2H-tin(IV) sulfide was studied in HSE06+D3, where its computed band gap equals 2.49 eV. In the lab, it shows a band gap of 2.22 eV (single crystal, n-type, grown by chlorine vapor transport).
Within mBEEF, the (010) face of monoclinic HgBa₂O₂Br₂ [C2/m, monoclinic] (10.6 Å thick) is found to have a computed band gap of 3.59 eV.